[PBE] tetragonal CsFe2SiAs (space group I4mm, No. 107): density of states within about 0.2 eV of the Fermi level = 0.757 states/eV per atom, spin polarisation near the Fermi level = -64.32 %, largest spin moment on one atom = 1.349 μB
[AM05] monoclinic AuSi2Sb2 (space group C2/c, No. 15): density of states within about 0.2 eV of the Fermi level = 0.285 states/eV per atom